Computed values

* clean Ru(0001) vs. amorphous SiO2 with 4.1 OH/nm², initial uptake of bis(2,4-dimethylpentadienyl)ruthenium after the inhibitor (dimethylamino)trimethylsilane (100 Pa; a layer with a one-molecule gap in each cell wherever it stays), at 10 Pa precursor: transition-state theory on r2SCAN+rVV10 (no better than guessing on published processes) (remark: this method missed its lab check on sticking probabilities; first steps on ideal surfaces, not a film's selectivity; one patch of a glass that a learned potential made; the slab has a lower form; this approach missed its lab check on selectivity; uptake on Ru(0001) may be too high; uptake on SiO2 may be too high) log10[uptake rate on Ru(0001) / uptake rate on SiO2] at 150 °C 13.5, log10[uptake rate on Ru(0001) / uptake rate on SiO2] at 250 °C 11.9